- Co2CaSi2 in I4/mmm: r2SCAN (remark: not checked against measurements) total Fermi surface area, summed over both spins 18.8 Å⁻², average Fermi velocity 5.66 ×10⁵ m/s, Fermi-level DOS per atom 0.317 states/(eV atom)
- cubic Laves phase Be2Cu: HSE06 (remark: not checked against measurements) total Fermi surface area, summed over both spins 23.3 Å⁻², average Fermi velocity 10.8 ×10⁵ m/s, Fermi-level DOS per atom 0.125 states/(eV atom)
- RhNb in Pmma: TASK (remark: not checked against measurements; the lattice has imaginary phonons at 295 K in one or more functionals) total Fermi surface area, summed over both spins 37.6 Å⁻², average Fermi velocity 5.24 ×10⁵ m/s, Fermi-level DOS per atom 0.778 states/(eV atom)
- hexagonal Laves phase Os2Sc: LAK (remark: not checked against measurements) total Fermi surface area, summed over both spins 28.0 Å⁻², average Fermi velocity 3.71 ×10⁵ m/s, Fermi-level DOS per atom 0.871 states/(eV atom)